Calculated properties

PdSeS [P3m1, No. 156] by r²SCAN+rVV10 -> total magnetic moment per atom 0.00 μB/atom
VFe2B2 [P-4m2] by DFT-r2SCAN (remark: the magnetic order is undecided) -> total magnetic moment per atom 0.00 μB/atom
Ba2Fe5O10 [R-3m, No. 166] by DFT-r2SCAN -> total magnetic moment per atom 0.65 μB/atom
Na7Bi2 [Pn-3m, No. 224] by DFT-PBE -> total magnetic moment per atom 0.00 μB/atom
potassium trichloride [P2/m, No. 10] by DFT-r2SCAN -> total magnetic moment per atom 0.00 μB/atom
Re2B3 [P63/mmc, No. 194] by DFT-PBE -> total magnetic moment per atom 0.00 μB/atom
Ag2BiNbO6 [R3] by DFT-r2SCAN -> total magnetic moment per atom 0.00 μB/atom
α-zinc orthosilicate by DFT-r2SCAN -> total magnetic moment per atom 0.00 μB/atom
K2MgCrF6 [P4/mmm] by DFT-r2SCAN -> total magnetic moment per atom 0.00 μB/atom
CuScTe2 [C2/m, No. 12] by DFT-r2SCAN -> total magnetic moment per atom 0.00 μB/atom
TlCuSe2 [I-42d, No. 122] by DFT-r2SCAN -> total magnetic moment per atom 0.00 μB/atom
BaMn2O3 [Immm, No. 71] by DFT-PBE -> total magnetic moment per atom 0.00 μB/atom